Calculated properties

crystal & symmetry & case & functional & remark & result & experimental value \\
\hline
hexagonal Ti3Al (trititanium aluminide) & P63/mmc & +1% biaxial strain in the (11-20) plane & N12 & - & E_strain 1.794 meV atom⁻¹; average in-plane normal stress (+ tensile, − compressive) 2.085 GPa & - \\
rhombohedral GeSb2Te4 (GST-124) & R-3m & +4.5% biaxial strain in the (0001) plane & r²SCAN & - & computed energy gap 0.00 eV & - \\
tetragonal Li2O8IBr & I-4m2 & - & M11-L & doubtful & orientationally averaged effective hole mass (harmonic average) 4.258 mₑ & - \\
tetragonal RhPdNi2Ge2 & P4mm & +1.5% uniaxial strain along [100] & r²SCAN & - & electronic density of states near the Fermi level (within about 0.2 eV) 0.386 states/eV per atom; E_strain 1.015 meV atom⁻¹; uniaxial tensile stress (negative in compression) 1.592 GPa & - \\
monoclinic HfZr2PtSe8 & P2/m & - & r2SCAN+D3(BJ) & - & orientationally averaged effective hole mass (harmonic average) 0.320 mₑ & - \\
tetragonal CsRbPtCl4Br2 & I-4m2 & - & PBEsol+SOC & - & computed direct band gap 1.324 eV & - \\
monoclinic KAgHgS2 & C2/m & - & LDA & doubtful: it includes the strain energy of another functional's geometry & enthalpy of formation -0.54 eV per atom & - \\
Ru4LiGaGe2 & P4/mmm & - & PBEsol+DMFT & - & max. long-lived d moment (PM state) 0.146 Bohr magnetons; highest instantaneous on-site magnetic moment of the d electrons 1.460 Bohr magnetons; quasiparticle mass enhancement 1/Z 1.229 & - \\
CoNiZnO4 & Imma & at 10 GPa & HSE06 & - & maximum spin magnetic moment on a single atom 0.862 Bohr magnetons & - \\
wurtzite magnesium sulphide & P63mc & - & G0W0+BSE & - & refractive index at λ = 589 nm from the Bethe–Salpeter equation 2.141 & MgS (B1, Fm-3m): refractive index 2.271 (at 589 nm) \\
rhombohedral MoAl5 & R32 & - & HSEsol & - & bulk modulus 134 GPa & - \\
rhombohedral Zn2LaBiO6 & R-3 & - & PBEsol & - & computed energy gap 1.67 eV & - \\
orthorhombic Ti2Ta3Nb3 & Immm & - & SevenNet-0 (machine-learned potential) & - & lowest zone-center optical phonon frequency (negative if imaginary) 41.51 cm^-1 & - \\
hexagonal tungstic oxide & P6/mmm & -1% biaxial strain in the (11-20) plane & r²SCAN & - & CBM effective mass 0.28 mₑ & unstrained WO3 (P21/c): electron mass 0.9 m_e (298 K, approximate value) \\
rhombohedral Pb2Zn5S5Se2 & R3m & - & r²SCAN & - & CBM effective mass 0.90 mₑ & - \\
orthorhombic Cr2C (dichromium carbide) & Fddd & -3% biaxial strain in the (001) plane & MACE-MPA-0 (machine-learned potential) & - & volume per atom 8.3 A^3/atom & - \\